crystal, space group, case, functional, remark, result, experimental value
cubic NaLa2Os3O11, Pn-3, -, DFT-r2SCAN, -, theoretical least direct gap 0.62 eV, -
orthorhombic Ba2AsN3, Cmcm, -, DFT-HSE06, -, theoretical least direct gap 2.89 eV, -
stannite Ag2CdGeSe4, -, -, DFT-HSE06, -, theoretical least direct gap 0.88 eV, -
rock-salt MgSe, Fm-3m, no spin, DFT-r2SCAN, -, theoretical least direct gap 3.44 eV, "MgSe (zinc blende, F-43m): band gap = 4.05 eV (300 K)"
monoclinic Ba2CuZrN3, C2/m, -, DFT-r2SCAN, -, theoretical least direct gap 0.62 eV, -
orthorhombic YGe3N5, Pna2_1, -, DFT-r2SCAN, -, theoretical least direct gap 2.88 eV, -
cubic CsLaFe12O20, F23, -, DFT-HSE06, -, theoretical least direct gap 3.95 eV; density 4.05 g/cm³; energy above competing phases 101 meV/atom, -
orthorhombic KAlGe, Pnma, -, HSEsol, -, theoretical least direct gap 0.75 eV; theoretical band gap with spin-orbit coupling 0.39 eV; density 3.41 g/cm³; energy above competing phases 89 meV/atom, -
Ga2AlSbTe6, C2/m, -, r2SCAN+rVV10, -, theoretical least direct gap 0.44 eV, -
triclinic Sr3O2(SO4), P-1, -, DFT-r2SCAN, -, theoretical least direct gap 3.58 eV, -
orthorhombic La2WO5(O2), Pnma, -, r2SCAN+rVV10, -, theoretical least direct gap 1.90 eV, -
KCo(CO3)2, R-3, -, r2SCAN+U, -, theoretical least direct gap 2.76 eV, -
YCoTiI7, C2/m, -, r2SCAN+U+rVV10, -, theoretical least direct gap 0.74 eV, -
cubic Be4N2Se, Fd-3m, -, DFT-HSE06, -, theoretical least direct gap 3.91 eV, -
Sr2InO3I, P4/nmm, -, DFT-HSE06, -, theoretical least direct gap 3.47 eV, -
Gd2VO5, C2/c, -, r2SCAN+U, -, theoretical least direct gap 1.28 eV, -
tetragonal Cu2Hg2SiSe5, P-4, no spin, r2SCAN+rVV10, -, theoretical least direct gap 0.09 eV, -
tetragonal In2WN4, I-42d, -, DFT-r2SCAN, -, theoretical least direct gap 2.21 eV, -
triclinic Ga(CO3)F, P-1, -, r2SCAN+rVV10, -, theoretical least direct gap 4.97 eV, -
monoclinic CsTaS4, P2_1, -, DFT-HSE06, -, theoretical least direct gap 2.22 eV; density 3.55 g/cm³; energy above competing phases 77 meV/atom, -
orthorhombic YZr4O3N3I4, Pmm2, -, DFT-HSE06, -, theoretical least direct gap 2.17 eV; theoretical band gap with spin-orbit coupling 1.75 eV, -
NiPtS2, P42/m, -, r2SCAN+rVV10, -, theoretical least direct gap 0.24 eV, -
monoclinic calcium carbonate, P2_1, -, DFT-r2SCAN, -, theoretical least direct gap 5.46 eV, -
triclinic Nd2NI3, P-1, -, DFT-HSE06, 4f levels left out, theoretical least direct gap 3.49 eV, -